Calculated properties

We ran r2SCAN+D3(BJ)-ATM+SOC on Hf2TiMoN2 [Amm2] and found that its V/N is 13.6 Å³/atom.
We ran r2SCAN meta-GGA on Zr4Cu6AlGa [Fmm2] and found that its V/N is 15.8 Å³/atom.
We ran r2SCAN meta-GGA on NbCuSe2 [P63mc] and found that its V/N is 18.9 Å³/atom.
When Nb4VGa3 [I4/mcm] is calculated with GGA-PBEsol, the V/N is 15.8 Å³/atom.
When Hf3Co2Zn3 [P-62m] is calculated with MACE-MPA-0 (machine-learned potential), the V/N is 16.3 Å³/atom.
We ran HSE06 hybrid DFT on Ca2Al2O5 [Ima2] and found that its V/N is 11.3 Å³/atom.
When Ba2SrSn2Sb4 [C2/m] is calculated with r2SCAN+rVV10, the V/N is 35.2 Å³/atom.
We ran SevenNet-0 (machine-learned potential) on Ta2AgAl3 [P63/mmc] and found that its V/N is 16.2 Å³/atom.